compound & system & theory & σn at ε = 15.75% [GPa] \\
\hline
Al in place of Cu at a Σ5 symmetric tilt grain boundary in FCC Cu (boundary plane (310), tilt axis [001]) & boundary area 0.20 nm² per aluminum atom, laterally clamped tension normal to the boundary at 0 K, bicrystal with 40 sites, least width 3.6 Å, boundary spacing 12 Å, clean bicrystal length as gauge length, tension counted positive & RPBE & 13.0 \\